Simulation summary

A Hf atom (bonded to 4 O at 1.91 to 2.59 Å and 1 N at 2.03 Å; 1.9 Å from the defect's centre; 3.4 Å into the amorphous HfO2 from the electrode's outer plane) at an O vacancy (2.2 Å into the amorphous HfO2 from the electrode's outer plane) in a stack of metal-insulator-metal stack (amorphous HfO$_{2}$, TiN(001) electrodes) was studied in PBEsol ΔSCF on r2SCAN geometries (remark: atoms' shifts narrowly missed their lab check; one small model of the interface; the stack has a lower, rebuilt form; includes a wider rearrangement of the stack; atoms move off their sites; a final state screened by an electron from the metal, up to 1 eV under the poorly screened one; the oxide's binding energies are probably too high), where its Hf 4f binding-energy shift from gaseous HfF$_{4}$ (Fermi-level reference for the solid, vacuum-level reference for the gas) equals -8.52 eV.
Within LAK ΔSCF on r2SCAN geometries, a Hf atom (bonded to 6 O at 2.05 to 2.42 Å and 1 N at 2.10 Å; bonded to the added N; 3.0 Å into the amorphous HfO2 from the electrode's outer plane) at N on O's site (1.3 Å outside the electrode's outer plane) in a stack of W(110)–amorphous HfO$_{2}$–W(110) junction with O added at an areal density of 6.2 nm⁻² (remark: atoms' shifts narrowly missed their lab check; one small model of the interface; the stack has a lower, rebuilt form; a final state screened by an electron from the metal, up to 1 eV under the poorly screened one; the oxide's binding energies are probably too high) is found to have a Hf 4f binding-energy shift from gaseous HfF$_{4}$ (Fermi-level reference for the solid, vacuum-level reference for the gas) of -8.94 eV.